{"formula": "TaMo3", "sg": "Immm, orthorhombic", "xc": "PBEsol+SOC", "ħω_max [meV]": 33}